Q: What does r2SCAN with half a core hole give for an O atom (neighbours Ga at 1.97 Å (which has 4 O), Ga at 1.99 Å (4 O), Ga at 2.02 Å (4 O), Zn at 2.20 Å (5 O); 2.43 Å from the defect) at an O vacancy (charge +2; the missing O was bonded to 1 Ga and 2 Zn; nearest metals Zn at 1.9 Å, Ga at 2.1 Å, Zn at 2.6 Å, Zn at 2.8 Å and Zn at 3.3 Å) in amorphous-phase InGaZnO4 (1 eV broadening, energies calibrated against the measured ZnO peak) (remark: not checked against measurements; a learned potential made the glass)?
A: The peak absorption cross section at the oxygen K edge (1st peak out of 3) is 1.45 Mb, the O K-edge absorption cross section at the 2nd of 3 peaks is 0.85 Mb and the oxygen K-edge X-ray absorption cross section at peak 3 of 3 is 0.59 Mb.